Computed values

r2SCAN gives Ag7Sb (P-6m2) a density of 9.95 g/cm³, a cohesive energy of 2.80 eV/atom and a states at Fermi level of 0.247 per eV per atom.
r2SCAN gives NiAsP (Cc) a density of 5.63 g/cm³, an energy above competing phases of 79 meV/atom and a cohesive energy of 3.91 eV/atom.